DFT results

HSE06+rVV10 on r2SCAN+rVV10 geometries run on one Ir atom adsorbed on 4% biaxially tensile-strained free-standing pristine monolayer 1H-WSe₂ (remark: the same calculation in r2SCAN+rVV10 missed its lab check) finished: binding energy (at its deepest site, against the free atom, positive if bound) = 5.03 eV, energy relative to the free atom (at the transition state for passing through) = -2.76 eV
HSE06 on r2SCAN geometries run on Ga₂O₃ in the amorphous phase, Ga atom (neighbours O at 1.84, 1.90 and 1.94 Å; H at 1.69 Å; nearest metal Ga at 2.82 Å; 1.66 Å from the defect) at an O vacancy holding one H (charge 0; as H on metal; the missing O was bonded to 3 Ga; nearest metals Ga at 1.7 Å, Ga at 2.0 Å, Ga at 2.2 Å, Ga at 3.0 Å and Ga at 3.4 Å) (remark: a learned potential made the glass; this form is never the stable one in HSE06) finished: net s spin on the atom (in its PAW sphere) = 0.044 electrons, net p spin on the atom (in its PAW sphere) = 0.044 electrons, net d spin on the atom (in its PAW sphere) = 0.014 electrons